Simulation summary

When CaH5Sc (C2/c) is calculated with r2SCAN, the density is 2.14 g/cm³, the energy above competing phases is 34 meV/atom and the cohesive energy is 3.14 eV/atom.
We ran HSE06 on PrZrO2N (P21/c) and found that its density is 6.68 g/cm³ and its energy above competing phases is 40 meV/atom.
When NSb31Si16Zn16 (C2) is calculated with HSEsol, the density is 5.26 g/cm³ and the energy above competing phases is 87 meV/atom.
When Hf2N3Sc2 (C2/m) is calculated with r2SCAN+rVV10, the density is 8.83 g/cm³, the energy above competing phases is 69 meV/atom, the cohesive energy is 7.03 eV/atom and the states at Fermi level is 0.27 per eV per atom.
When Ag2HgI2 (R-3m) is calculated with optB86b-vdW, the density is 6.02 g/cm³ and the energy above competing phases is 94 meV/atom.
We ran r2SCAN on N12TcZr23 (Pmm2) (spin-restricted) and found that its density is 6.86 g/cm³, its cohesive energy is 6.73 eV/atom and its states at Fermi level is 0.389 per eV per atom.
We ran r2SCAN on GaIr2O6 (P321) and found that its density is 9.95 g/cm³, its energy above competing phases is 74 meV/atom, its cohesive energy is 4.94 eV/atom and its states at Fermi level is 0.47 per eV per atom.
We ran r2SCAN+rVV10 on Ca2Cl5Tl (Cmcm) and found that its density is 3.36 g/cm³, its energy above competing phases is 34 meV/atom and its cohesive energy is 4.06 eV/atom.
When Ca5Sb3 (P63/mcm) is calculated with r2SCAN, the density is 3.79 g/cm³, the energy above competing phases is 12 meV/atom, the cohesive energy is 3.44 eV/atom and the states at Fermi level is 0.10 per eV per atom.
When BaCoTeO6 (P312) is calculated with r2SCAN+U, the density is 5.38 g/cm³ and the energy above competing phases is 3 meV/atom.
Experiment gives Ba2Ge2OS6Zn (P-421m) a density of 3.74 g/cm³ (tetragonal, experimental, direct measurement). We ran r2SCAN on melilite-type Ba2Ge2OS6Zn and found that its density is 3.82 g/cm³, its energy above competing phases is -19 meV/atom and its cohesive energy is 4.29 eV/atom.
When Fe2O6W (P42/mnm) is calculated with r2SCAN+U, the density is 6.73 g/cm³ and the energy above competing phases is 13 meV/atom.
When Fe2MnSn3 (Cmmm) is calculated with r2SCAN, the density is 7.70 g/cm³, the energy above competing phases is 43 meV/atom, the cohesive energy is 3.68 eV/atom and the states at Fermi level is 0.61 per eV per atom.
We ran r2SCAN on Sc2PdGe (P21/m) and found that its density is 5.83 g/cm³, its energy above competing phases is 14 meV/atom, its cohesive energy is 4.93 eV/atom and its states at Fermi level is 0.17 per eV per atom.
When BiIn32O72Sc15 (P3) is calculated with r2SCAN, the density is 6.32 g/cm³, the energy above competing phases is 46 meV/atom and the cohesive energy is 5.29 eV/atom.
Experiment gives K2Si4O9 (phase not stated) a density of 2.335 g/cm³. We ran r2SCAN on K2Si4O9 (potassium tetrasilicate) (P-1) and found that its density is 2.35 g/cm³, its energy above competing phases is -4 meV/atom and its cohesive energy is 5.92 eV/atom.
In experiments on BaTiO3 (P4mm), the density is 6.08 g/cm³ (tetragonal, 293 K). When tetragonal barium metatitanate is calculated with r2SCAN+rVV10, the density is 6.05 g/cm³, the energy above competing phases is -47 meV/atom and the cohesive energy is 6.63 eV/atom.
We ran r2SCAN on CrLi4O5 (C2/c) and found that its density is 2.82 g/cm³, its energy above competing phases is 22 meV/atom and its cohesive energy is 4.47 eV/atom.
When Ca2MnO6Zr (P21/c) is calculated with r2SCAN+U, the density is 4.61 g/cm³ and the energy above competing phases is 3 meV/atom.
Experimentally, Ca4O(PO4)2 (P21) has a density of 3.051 g/cm³ (monoclinic (hilgenstockite), 298 K, calculated from unit cell, X-ray density). When tetracalcium phosphate (TetCP) is calculated with r2SCAN, the density is 3.09 g/cm³, the energy above competing phases is 0 meV/atom and the cohesive energy is 5.86 eV/atom.
We ran r2SCAN on Co5U (R-3m) and found that its density is 11.23 g/cm³, its energy above competing phases is 35 meV/atom, its cohesive energy is 4.87 eV/atom and its states at Fermi level is 0.85 per eV per atom.
When Ag2In2Sr (Pnma) is calculated with r2SCAN, the density is 7.02 g/cm³, the energy above competing phases is 25 meV/atom, the cohesive energy is 2.81 eV/atom and the states at Fermi level is 0.50 per eV per atom.
We ran r2SCAN on O6RbW2 (R3m) and found that its density is 6.65 g/cm³, its energy above competing phases is 42 meV/atom and its cohesive energy is 6.06 eV/atom.
When PdGa5 (I4/mcm) is calculated with r2SCAN, the density is 7.36 g/cm³, the energy above competing phases is 13 meV/atom, the cohesive energy is 3.27 eV/atom and the states at Fermi level is 0.20 per eV per atom.
We ran r2SCAN on Bi3AsS3 (P21/m) and found that its density is 6.75 g/cm³, its energy above competing phases is 56 meV/atom and its cohesive energy is 2.90 eV/atom.
We ran r2SCAN on Ba8Sr8Ga16O39(O2) (P1) (no spin) and found that its density is 5.30 g/cm³ and its cohesive energy is 5.15 eV/atom.
When La4O2Si (Cmcm) is calculated with r2SCAN+rVV10, the density is 6.52 g/cm³, the energy above competing phases is 58 meV/atom, the cohesive energy is 5.91 eV/atom and the states at Fermi level is 0.43 per eV per atom.
When AlNa3Se3 (P21/c) is calculated with r2SCAN+rVV10, the density is 3.22 g/cm³, the energy above competing phases is -20 meV/atom and the cohesive energy is 3.46 eV/atom.
When Ge24SbSc4V23 (C2) is calculated with r2SCAN, the density is 6.73 g/cm³, the energy above competing phases is 54 meV/atom, the cohesive energy is 4.62 eV/atom and the states at Fermi level is 0.33 per eV per atom.
When HfTi2N4 (Cmcm) is calculated with r2SCAN, the density is 7.63 g/cm³, the energy above competing phases is 26 meV/atom, the cohesive energy is 6.73 eV/atom and the states at Fermi level is 0.06 per eV per atom.
We ran r2SCAN+rVV10 on CuPo31Tb32 (Pm-3m) and found that its density is 9.65 g/cm³, its energy above competing phases is 53 meV/atom and its states at Fermi level is 0.56 per eV per atom.
When τ-B6Co21Ta2 is calculated with r2SCAN, the density is 9.69 g/cm³, the energy above competing phases is 10 meV/atom, the cohesive energy is 5.46 eV/atom and the states at Fermi level is 0.72 per eV per atom.